DFT results

rev-vdW-DF2 with spin-orbit coupling gives a bilayer of α-In2Se3-type In2Te3 (fourfold side down) in AbBcA BcCaB stacking (sites lettered from the bottom, anions in capitals) (remark: not checked against measurements; rough, as the gap is nearly or fully closed; a layer's own planes slip at some shifts, so it may keep its form only by symmetry) a computed band-gap energy of 0.02 eV.

rev-vdW-DF2 predicts that two-layer GaS in parallel orientation (lower layer AbbA, upper layer BccB) (under a normal load of 1 GPa, stacking sequence read from the bottom, uppercase = anion) (remark: not checked against measurements) has a computed band-gap energy of 1.98 eV.